Simulation summary

- GaIn2Sb2As in Cm, (010) slab, 4.5 Å thick film: PBEsol computed minimum direct band gap 1.513 eV
- MoGeSi in I4mm, (110) slab, 11.5 Å thick film: LDA density of states N(E) averaged over approximately EF ± 0.2 eV 0.524 states/eV per atom